Simulation summary

formula, space group, case, functional, remark, result
BH2Br adsorbed on W(110), -, -, detailed balance with unit sticking on optB88-vdW//rev-vdW-DF2, the same calculation in rev-vdW-DF2 missed its lab check on binding energies, log10(k_des/s⁻¹) at 200 °C -13.3; log10(k_des/s⁻¹) at 300 °C -8.0; log10(k_des/s⁻¹) at 400 °C -4.3
the gas-phase reaction [GaH2(NMe2)]2 → 2 GaH2(NMe2), -, -, r²SCAN-D4//PBE0-D3(BJ), not checked against measurements, enthalpy of dissociation at 298 K 184.9 kJ mol⁻¹
A-La2O3, -, "germanium substituting for lanthanum, charge -1, atom: Ge with 3 O at 1.91 to 2.08 Å, part of the defect", PBEsol ΔSCF on r²SCAN geometries, such values missed their lab check, Ge 2p core-level shift with respect to Ge_La in the +1 charge state -1.23 eV
Mo, Im-3m, "unsupported (111) film with a thickness of 1.37 nm, made, 15 atomic layers, 300 K, current along [10-1]", RPBE on rescaled r²SCAN geometries, not checked against measurements, ballistic conductance per unit width for a Fermi level shift of -0.2 eV 10.9 G₀/nm; ballistic conductance per unit width for a Fermi level shift of -0.1 eV 9.77 G₀/nm; ballistic conductance per unit width for a Fermi level shift of +0.1 eV 7.84 G₀/nm; ballistic conductance per unit width for a Fermi level shift of +0.2 eV 7.63 G₀/nm
CoAl, Pm-3m, "unsupported (100) film with a thickness of 1.84 nm, made, 13 atomic layers, both faces Al-terminated", r²SCAN on rescaled PBEsol geometries, this method missed its lab check on elements' work functions, WF 3.73 eV
gas-phase reaction ScCl2I → ScCl2 + I, -, -, PBE0-D3(BJ), not checked against measurements, bond strength as the dissociation enthalpy at T = 298 K 347.1 kJ mol⁻¹; entropy change of the reaction at 298 K and 1 bar 125 J/(mol K)
Si(nPr)(OMe)3 adsorbed on bare RuO2(110), -, "coverage 0.85 per nm², intact", r²SCAN+rVV10, the slab's magnetism is unchecked; the slab's magnetism is probably much exaggerated, shortest O-Ru bond length between adsorbate and surface 2.17 Å; largest change in Si-O bond length on adsorption 0.056 Å; largest change in C-O bond length on adsorption 0.037 Å; largest change in Si-C bond length on adsorption -0.015 Å
RuO2 on O/Ru(0001) at an O precoverage of 9.8 atoms/nm², -, 1.02 nm² cell, RPBE//rev-vdW-DF2, the same calculation in rev-vdW-DF2 missed its lab check on clean surfaces, chemisorption or physisorption energy (negative if bound) -2.58 eV; ΔE_ads relative to the clean surface (positive = weaker adsorption) 0.95 eV
bare Pnma-NiSi(010) (shortest cell edge along b), -, "Cl atom (bonded to Si of the surface) of reacted BCl3 (split into BCl2 (on Ni and Si) and Cl (on Si)), coverage 0.89 per nm²", r²SCAN ΔSCF on r²SCAN+rVV10 geometries, "its lab check passed, but had no case like this; the thin slab distorts; the surface is metastable, as it has a lower form; other products may be lower", binding energy E_b of the chlorine 2p3/2 level with respect to the Fermi energy after calibration to one experimental line 198.45 eV
HfAl, Cmcm, interstitial aluminum, RPBE + transition-state theory with r²SCAN vibrations, the same calculation in r2SCAN missed its lab check on diffusion in compounds, "lg D of the migrating defect in the [001] direction (c axis), D in cm² s⁻¹, 300 °C -13.1"
amorphous Si44O66 cell representing SiOₓ at x = 1.5, -, "reaction Si-O + HF → Si-F + H-O of one molecule with one Si-O bond, at one 1.64 Å bond picked as typical, with the attacked Si bonded to 4 O, and the leaving O to 2 Si at an angle of 124° to the bond", transition-state theory on r²SCAN+rVV10, not checked against measurements; the glass is a bond-switching model; may be several orders of magnitude too high; the highest of 2 saddles; no tunnelling or back reaction, log10 of the first-order rate constant in s⁻¹ at 25 °C for a molecule adjacent to the bond -13.0; reaction rate per bond at 25 °C in equilibrium with a gas reservoir at 1 bar (log10 of the value in s⁻¹) -13.0
a Si vacancy near the interface of SiO2 on Si(110), -, "2.9 Å into the Si from interface 1, at a site bonded to 4 Si", HSE06, one site in one model, "total spin moment in charge state 0 0.00 μB; minimum silicon–silicon separation across the vacancy in the 0 charge state 2.71 Å; largest Hirshfeld-projected spin on any one atom, an Si atom, charge state 0 -0.14 μB"
(0001) surface of β-Si3N4 bearing 6.0 NH2 and 6.0 NH per square nanometer, -, "band of the scissor of NH2 bonded to Si (6 modes per cell) at the reacting site after the step N-MoF5* + NH3 → N-MoF4(NH2)* + HF (earlier: MoF6 binds at N-H and loses F as HF; one surface proton had also moved), 1.5 nm² cell", r²SCAN+rVV10, not checked against measurements; the product may have lower forms, I_IR per cell (E ⊥ surface) 120 km/mol
gas-phase reaction SiCl(CH3)3 + SiH(NH2)3 → SiH(CH3)3 + SiCl(NH2)3, -, second reactant: a molecular model of a hydride on nitride; surface modeled: silicon nitride, transition-state theory with Eckart tunneling on ωB97M-V//ωB97X-D3(BJ), not checked against measurements, log10 k_HPL at 100 °C (k in cm³/molecule/s) -35.5; log10 k_HPL at 200 °C (k in cm³/molecule/s) -31.3; log10 k_HPL at 300 °C (k in cm³/molecule/s) -28.5; log10 k_HPL at 400 °C (k in cm³/molecule/s) -26.5
OSG (SiCOH) with two methyl groups per three Si atoms (modeled as Si27C18O45H54), -, "reaction Si-O + CH3OH → Si-OCH3 + H-O of one molecule with one Si-O bond, at one 1.62 Å bond picked as typical, with the attacked Si bonded to 4 O, and the leaving O to 2 Si at an angle of 145° to the bond", r²SCAN+rVV10, this method missed its lab check on reaction energies; the glass is a bond-switching model, "energy of reaction from the separated gas molecule and glass, negative when energetically favored 0.06 eV"
free pair of neutral iron and rhodium atoms, -, "lowest electronic state found, head-on collision, by centre-of-mass energy", scalar-relativistic PBE0, not checked against measurements, minimum internuclear distance at a collision energy of 1 eV 1.685 Å; minimum internuclear distance at a collision energy of 3 eV 1.606 Å; minimum internuclear distance at a collision energy of 10 eV 1.443 Å; minimum internuclear distance at a collision energy of 30 eV 1.242 Å; minimum internuclear distance at a collision energy of 100 eV 1.013 Å; minimum internuclear distance at a collision energy of 300 eV 0.803 Å
SiHF* → SiF* + H* on Ir(211), -, -, r²SCAN+rVV10//rev-vdW-DF2, the same calculation in rev-vdW-DF2 missed its lab check; the saddle is mainly another motion than the bond's breaking, "intrinsic activation energy of the surface step, from the adsorbed reactant 0.01 eV"
a-InGaZnO4 at a low density of 5.24 g/cm³, -, "O atom (bonded to 1 In and 2 Ga; 2.97 Å from the defect) at an O vacancy (charge +2; the missing O was bonded to 2 Ga and 1 Zn; nearest metals Zn at 1.7 Å, Ga at 2.6 Å, Ga at 2.8 Å, Ga at 3.6 Å and Ga at 3.7 Å)", LAK on r²SCAN geometries, such values missed their lab check; a learned potential made the glass; includes a lasting rearrangement of the glass, ¹⁷O quadrupolar coupling constant C_Q 5.51 MHz
Ge-O bond breaking by HF2⁻(aq) in GeO2 modeled as a Ge(OH)3-OGe(OH)3 cluster, -, "3 further explicit waters, etchant at 1 mol/L, associative path", ωB97M-V/C-PCM//B3LYP-D4, this method missed its lab check; the change with temperature is unreliable, log10(k_Eyring/s⁻¹) per bond at 80 °C with 1 mol/L etchant 9.1
gaseous WCl3Br2, -, name: dibromotrichlorotungsten, ωB97M-V without VV10//ωB97X-D3(BJ), not checked against measurements, orientationally averaged static electronic polarizability 20.5 Å³
gas-phase reaction Ru(EtCp)Me(CO)2 + H2 → RuHMe(CO)2 + EtCpH, -, -, PBE0-D3(BJ), not checked against measurements, "molar enthalpy of reaction, Δ_rH_m, at 298 K 218.8 kJ mol⁻¹; entropy change of the reaction at 298 K and 1 bar 95 J/(mol K)"
gas-phase reaction TaH(NMe2)4 → Ta(NMe2)3 + HNMe2, -, -, ωB97M-V//PBE0-D3(BJ), not checked against measurements; the saddle lies below the separated products, "single-step barrier height in enthalpy at 298 K 210.7 kJ mol⁻¹; ΔG‡ (298 K, 1 bar), one step 207 kJ mol⁻¹; ΔG‡ (500 K, 1 bar), one step 206 kJ mol⁻¹; ΔG‡ (700 K, 1 bar), one step 207 kJ mol⁻¹"
O3(ad) on a Rh(111) slab preloaded with 1.9 C5H4Et groups per nm², -, 1.57 nm² cell, rev-vdW-DF2, "includes a transfer of charge that depends on the cell, and is probably overstated; an adsorbed state may be short-lived; only a state on top of the layer, and a chemisorbed one may have been missed; it may split as it lands", "r_max(O–O), adsorbate-internal bonds 1.33 Å"
reaction [In(H2O)6]³⁺ + C5H5N ⇌ [In(C5H5N)(H2O)5]³⁺ + H2O in aqueous solution, -, "ligand, in any protonation state: pyridine", r²SCAN-D4/SMD//B3LYP-D4 with 12 explicit outer waters, the same calculation in ωB97M-V/SMD missed its lab check; the method's mean absolute error on like measurements is 1.9 log units, base-10 logarithm of the binding constant K at 25 °C 6.0
fcc Ag, -, copper on a lattice site, PBEsol, this method missed its lab check, isotropic elastic dipole (positive for lattice expansion) -3.5 eV
gas-phase reaction Hf(CH3)2Cp2 + SiF(OH)(OSiH3)2 → Hf(OSiF(OSiH3)2)(CH3)2Cp + CpH, -, second reactant: a molecular model of a silanol beside a fluoride; surface modeled: silica, transition-state theory with Eckart tunneling on PW6B95-D3(BJ)//ωB97X-D3(BJ), "not checked against measurements; part of the path wasn't followed, so the barrier may be higher", log10 k_HPL at 100 °C (k in cm³/molecule/s) -25.5; log10 k_HPL at 200 °C (k in cm³/molecule/s) -23.8; log10 k_HPL at 300 °C (k in cm³/molecule/s) -22.7; log10 k_HPL at 400 °C (k in cm³/molecule/s) -21.8
NiAl, Pm-3m, "vacancy-assisted sodium migration, on Ni's site, paired with a vacancy of Ni", PBEsol on r²SCAN geometries, not checked against measurements; an upper bound; activation energies built on it missed their lab check, migration energy for three-dimensional diffusion 2.73 eV; energy of the highest solute–vacancy exchange transition state above the lowest-energy solute–vacancy pair 1.17 eV
amorphous indium gallium zinc oxide with an atomic ratio of In:Ga:Zn = 2:1:2, -, "O atom (bonded to 2 In and 2 Zn at 2.07 to 2.10 Å), defect-free, quenched sample 2", LAK on r²SCAN geometries, such values missed their lab check; a learned potential made the glass, ¹⁷O quadrupolar coupling constant C_Q -1.67 MHz
"hydrogenated amorphous silicon, with 10% H (modelled as H12Si108)", -, "one HF molecule, at one cell's lowest site, centred 2.22 Å from the nearest atom of the undisturbed glass, closest contact H to H 1.47 Å", PBE0-D3(BJ) on r²SCAN+rVV10 geometries, "not checked against measurements; a learned potential made the glass; for the intact gas, which may also react with the glass", "E_sol (vs. free gas, < 0 if bound) -0.23 eV"
one Fe atom on free-standing pristine monolayer 1T-PtS2, -, where it lands, r²SCAN+rVV10, -, electrons lost by Fe according to Bader charge analysis 0.86 e; minimum Fe–S distance 2.24 Å
wurtzite GaN with Zr on 6.25% of the cation sites and compensating vacancies on 2.08% of the cation sites, -, "stress-free, one quasi-random Ga44Zr3N48 cell", PBEsol, the same calculation in r2SCAN+rVV10 missed its lab check, "ordinary component of the high-frequency dielectric tensor, E ⊥ c 6.06; ion-clamped dielectric constant parallel to c 6.25"
anatase TiO2 with 1 Hf for Ti in 8 formula units, -, "(101) film at 0% biaxial strain, space group P-42m, the ideal anatase cell's axes", r²SCAN+rVV10, not checked against measurements, lattice constant a 3.800 Å; length of lattice vector b 3.800 Å; unit cell parameter c 9.676 Å; formula unit volume V_fu 34.92 Å³